At the PBE0 level, GeO6Sr2Zr in I4/m, No. 87 shows a V/N of 12.3 Å³/atom.